Computed values

Crystal  Symmetry  Case  Functional  Calculated energy band gap [eV]  measured
indium niobate  I4_1/a  -  LDA+U  2.14  -
SrCa2In2Ge (010)  Cmcm  17.5 Å thin film  r²SCAN  0.00  -
SrIrCoB2 (100)  I-4m2  7.5 Å thin film  HSE12s  0.00  -
Y3Ag2Si4  C2/m  -  r²SCAN  0.00  -
wolframite indium tantalate (001)  P2/c  5.2 Å thin film  TPSS  3.02  -
Nb2MoGa2  P4/mbm  -  HSE  0.00  -
La2Au4Zn2AlGa  C222  -  LDA  0.00  -
YTlSeTe  P-6m2  -  HSEsol  1.36  -
ZnGa4As4S (11-20)  R3m  7.9 Å thin film  HISS+SOC  2.04  -
CuHg2InSe4  Cm  -  GGA-PBEsol  0.00  -
CaY2Te3  -  (010) film, about 9 Å thick, with Pb for the outermost Ca  LDA  0.00  -
ZrTiC2 (11-20)  R-3m  6.4 Å thin film  LDA  0.00  -
CoV  -  (110) film, about 10 Å thick, with Ru for the outermost Co  r²SCAN  0.00  -
Nb4W3Mo4  C2/m  (110) surface, 13.3 Å film  r2SCAN+SOC  0.00  -
Pd2Au3CuSn6  P-3m1  (10-10) surface, 7.2 Å film  HSE  0.00  -
Sc2GeSe  R-3m  -  GGA-PBEsol  0.00  -
B19′ PdTi  -  -  r²SCAN  0.00  -
RuRh2 (001)  I4/mmm  11.3 Å thin film  HSE  0.00  -
alpha-tellurium dioxide  -  -  HSE  4.03  optical gap = 3.75 eV (α)
NbW2S5Te  Cm  two-dimensional crystal, 2 layers thick  r2SCAN+D3(BJ)  0.00  -
Co3Pt4Cu  P4/mmm  (110) surface, 7.6 Å film  HSE  0.00  -
LaRh3B2  P6/mmm  -  GGA-PBEsol  0.00  band gap = 0 eV (CaCu5 type, a metal, no gap)
PtNi2Si3 (11-20)  R3m  3.7 Å thin film  HSE  0.00  -
Sr2CN2F2 (10-11)  P-3m1  9.6 Å thin film  GGA-PBEsol  3.50  -
YbPd2Si (010)  Pnma  10.3 Å thin film  r²SCAN  0.00  -
4Hb-TaS2  P63/mmc  sheet, 3 layers  HISS+SOC  0.00  -
Pt5ZnAl2  Cmmm  -  r²SCAN  0.00  -
niobium gallium carbide (11-20)  R-3m  4.7 Å thin film  HSE  0.00  -
La2Ni2Ga  Cmmm  -  r2SCAN-L  0.00  -
LaTa2Fe3 (110)  P4/mmm  4.3 Å thin film  PBEsol+DMFT  0.00  -
CoNiCu2 (11-20)  P3m1  5.0 Å thin film  r²SCAN  0.00  -
CoPt  -  (001) slab, ≈7 Å thick, Pt → Ni substitution at the outermost Pt sites  r2SCAN+SOC  0.00  -